At the r²SCAN shifted to the HSE06 gap level, Ba2PdCrO6 [P-3m1] shows a calculated onset above band gap of 0.43 eV, an onset of direct absorption at 10 per μm of 3.49 eV, a direct absorption at 589 nm of 0.00 per μm and an efficiency of an ideal solar cell 0.5 μm thick by direct absorption of 7.4 %.